Task: estimate the PBEsol result for WMoO6 (I4/mmm, no. 139) (at a pressure of 7.5 GPa).
Answer: calculated minimum direct energy gap 0.250 eV